Calculated properties

(10-10) cleavage through a layer of substitutional Cl on N sites in hexagonal tantalum nitride (P-6m2) (WC prototype, Cl coverage 2.95 nm⁻², i.e. 1 Cl per 4 primitive in-plane cells, charge-neutral supercell, cut through an interplanar gap of 1.70 Å, one face N-terminated and the other Ta-terminated) was studied in r²SCAN+rVV10 on r²SCAN geometries (remark: not checked against measurements; r2SCAN probably overstates the clean faces' magnetism), where its change in rigid work of separation per Cl atom relative to the pure crystal equals -5.18 eV, its peak cohesive stress in unrelaxed cleavage, approximated by the stress at r2SCAN's peak-stress opening equals 52.3 GPa and its relative change in peak traction compared with the pure crystal, estimated at the r2SCAN peak opening equals -19.6 %.